Calculated properties

| crystal | space group | system | method | remark | result |
|---|---|---|---|---|---|
| Ta | Im-3m | Ar randomly substituted for Ta, c = 3.0/100 per lattice site, no phonons, direction-averaged | LDA + Kubo-Greenwood on PBEsol geometries | many defects may have changed form on relaxing | residual resistivity ρ0 22.0 μΩ-cm; residual resistivity per unit defect concentration 7.3 μΩ cm per % of sites |
| amorphous Ti36Al24O40 | - | melt-quenched, atoms at rest | PBEsol + Kubo-Greenwood | the same calculation in r2SCAN missed its lab check on glasses; the true value may be far higher, owing to localization; its elements have begun to separate, so it may depend on the cell's size; not fully relaxed; a learned potential made the glass | residual resistivity ρ0 382 μΩ-cm |
| amorphous Ta₇₂Ti₁₈N₁₀ (a-Ta₇₂Ti₁₈N₁₀) | - | quenched from the melt, no thermal motion | PBEsol + Kubo-Greenwood | the same calculation in r2SCAN missed its lab check on glasses; a learned potential made the glass | residual resistivity ρ0 143 μΩ-cm |
| Ir | Fm-3m | Mg randomly substituted for Ir, c = 2.9/100 per lattice site, no phonons, direction-averaged | PBEsol + Kubo-Greenwood | spin-orbit coupling, which is left out, would probably raise it | residual resistivity ρ0 11.2 μΩ-cm; residual resistivity per unit defect concentration 3.9 μΩ cm per % of sites |
| Al | Fm-3m | W randomly substituted for Al, c = 5.8/100 per lattice site, no phonons, direction-averaged | LDA + Kubo-Greenwood on PBEsol geometries | - | residual resistivity ρ0 42.3 μΩ-cm; residual resistivity per unit defect concentration 7.3 μΩ cm per % of sites |
| Mo₃Si | Pm-3n | randomly distributed O interstitials, c = 12.0/100 per lattice site, no phonons, direction-averaged | LDA + Kubo-Greenwood on PBEsol geometries | not checked against measurements; the interstitials may not be on their most stable site; another site could change it twofold or more | residual resistivity ρ0 108 μΩ-cm; residual resistivity per unit defect concentration 9.0 μΩ cm per % of sites |
| Ni₂Si | Pnma | Ni randomly substituted for Si, Mott two-current model, 12.0 in every 100 lattice sites, equivalent to 36% of Si sites, spins initialized ferromagnetically, lattice vibrations neglected, direction-averaged | PBEsol + Kubo-Greenwood | spin mixing could raise it; a cell changed shape, which a film might not allow | residual resistivity ρ0 61.1 μΩ-cm; residual resistivity per unit defect concentration 5.1 μΩ cm per % of sites |
| YAl₃ | P6₃/mmc | anti-site disordering, chemical long-range order 0.75 on a scale from 0 for random to 1 for ordered, stationary atoms, mean over directions | r2SCAN + Kubo-Greenwood on PBEsol geometries | not checked against measurements; the lattice partly rebuilt itself on relaxing | residual resistivity ρ0 102 μΩ-cm |
| Ru | P6₃/mmc | Ni randomly substituted for Ru, c = 12.0/100 per lattice site, no phonons, direction-averaged | LDA + Kubo-Greenwood on PBEsol geometries | - | residual resistivity ρ0 28.4 μΩ-cm; residual resistivity per unit defect concentration 2.4 μΩ cm per % of sites |
| amorphous Ti₃₆Si₅₄C₁₀ (a-Ti₃₆Si₅₄C₁₀) | - | quenched from the melt, no thermal motion | PBEsol + Kubo-Greenwood | the same calculation in r2SCAN missed its lab check on glasses; glasses richer in Si come out far too low; some light atoms bonded to each other; a learned potential made the glass | residual resistivity ρ0 182 μΩ-cm |
| W | Im-3m | randomly placed Hf atoms on W sites, 3.0 per 100 lattice sites, atoms at rest, averaged over directions | LDA + Kubo-Greenwood on PBEsol geometries | the extrapolation to zero broadening is over 20% unsure; spin-orbit coupling, which is left out, would probably raise it | residual resistivity ρ0 3.8 μΩ-cm; residual resistivity per unit defect concentration 1.3 μΩ cm per % of sites |
| Mo | Im-3m | randomly placed F atoms on Mo sites, 6.0 per 100 lattice sites, atoms at rest, averaged over directions | r2SCAN + Kubo-Greenwood on PBEsol geometries | many defects may have changed form on relaxing | residual resistivity ρ0 51.0 μΩ-cm; residual resistivity per unit defect concentration 8.5 μΩ cm per % of sites |
| amorphous Ir50Ta50 | - | melt-quenched, atoms at rest | PBEsol + Kubo-Greenwood | the same calculation in r2SCAN missed its lab check on glasses; a learned potential made the glass | residual resistivity ρ0 171 μΩ-cm |
| ZrN | Fm-3m | Mo randomly substituted for Zr, Zr-site fraction 24%, overall site fraction 12.0/100, no phonons, direction-averaged | LDA + Kubo-Greenwood on PBEsol geometries | - | residual resistivity ρ0 197 μΩ-cm; residual resistivity per unit defect concentration 16 μΩ cm per % of sites |